Computed values

1. RuPd₄AlI₂ (space group I4/mmm): PBE+D3(BJ) electronic DOS in a window of about ±0.4 eV centered on the Fermi energy 0.761 states/eV per atom
2. NbWTe₄ (space group Cm), ultrathin sheet, 1 layer: vdW-DF-cx (remark: doubtful: it includes the strain energy of another functional's geometry) E_form -0.14 eV/atom
3. ScTlS₂(112̄0) surface (space group P6₃/mmc), 3.8 Å film: r²SCAN (remark: doubtful: it includes the strain energy of another functional's geometry) surface formation energy 0.43 J m⁻²
4. CdSb₂(100) surface (space group Pna2₁), 5.7 Å film: r²SCAN ionisation energy 4.76 eV